DFT results

Crystal, Symmetry, Case, Theory, Remark, Result, measured
(01-12) LiSbS2 surface, R-3, -, r2SCAN+D4, -, specific surface energy 0.32 J/m2, -
Y2Pd5Si2 (yttrium palladium silicide), P4/mmm, (112)-oriented surface, r2SCAN, -, specific surface energy 1.49 J/m2, -
ordered Ge0.75Si0.25O2, Cmmm, -, r2SCAN, -, D_calc 5.81 g/cm³; formation energy with respect to competing phases 50 meV atom⁻¹; cohesive energy 5.32 eV per atom, -
CsScTe4 (cesium scandium telluride), C2/m, -, r2SCAN+rVV10, -, bulk modulus K 19 GPa, -
orthorhombic SiP2, Pnma, -, HSE06, -, heat of formation -0.17 eV per atom, -
Li4SrO (lithium strontium oxide), P4/nmm, (110)-oriented surface, PET-MAD, -, MLIP molecular adsorption energy of NH3 (MLIP-relaxed structures) -0.57 eV, -
Th5Be4Ga2Si5 (thorium beryllium gallium silicide), P-6m2, (0001)-oriented surface, r2SCAN, "on (0001), next to Ga and Si", ΔE‡_diss from H2(g) (r²SCAN) 1.45 eV; r2SCAN transition-state energy for H2 dissociation 1.45 eV; final-state energy for H2 dissociation onto adjacent sites (r2SCAN) 0.58 eV, -
BaTiO3 (barium titanium oxide), C2221, -, r2SCAN, -, heat of formation -3.39 eV per atom, BaTiO3 (P4mm): formation enthalpy = -394.8 kcal/mol
Li2Ca2MgSn2Te6, R3m, hydrogen interstitial defect (H_i), "r2SCAN+rVV10, against HSE06's band edges", -, "ionization energy of the deepest defect level, measured from the nearer band edge 0.34 eV; donor CTL below the CB minimum 0.88 eV; acceptor transition level relative to the valence band maximum 0.34 eV; formation energy of H_i⁺ at the VBM 1.32 eV", -
Sr9Bi2Te6 (strontium bismuth telluride), P-4m2, "neutral tellurium vacancy (VTe), in the tellurium-rich limit", r2SCAN+rVV10, -, formation energy E_f 4.53 eV, -
ScMg2Si2, P4/mbm, -, r2SCAN, -, net spin moment 0.00 μ_B/atom, -
Cu3Cd2Ga, R-3m, (10-11) surface, r2SCAN, -, DFT-r2SCAN adsorption energy of atomic hydrogen -0.15 eV, -
La2GaIrO6 (lanthanum gallium iridium oxide), P21/c, -, "the study of doping limits (r2SCAN, against HSE06's band edges)", -, p-type doping limit relative to the valence band maximum -1.44 eV; depth of the n-type pinning level below the bottom of the conduction band 2.06 eV, -
Mn4RuSiB2, I4/mcm, -, r2SCAN, -, heat of formation -0.36 eV per atom, -
Pt-In compound Pt4In, P4/m, -, "a learned potential, on slabs that it relaxed and DFT didn't", -, "area-weighted surface energy of the Wulff shape (MLIP-relaxed slabs, no DFT relaxation) 2.03 J/m2; relative area of the predominant {hkl} family on the equilibrium crystal shape (ECS), from MLIP-optimized slabs without DFT reoptimization 69 %; flatness of the equilibrium crystal shape from slabs relaxed with a machine-learning potential rather than DFT 1; Wulff shape elongation (MLIP-relaxed slabs, no DFT relaxation) 1; equilibrium morphology sphericity (slabs optimised by ML potential, not by DFT) 0.93", -
(100) LiBiO2(OH)2 surface, C2/m, -, r2SCAN+rVV10, -, valence band maximum below the vacuum level 6.76 eV, -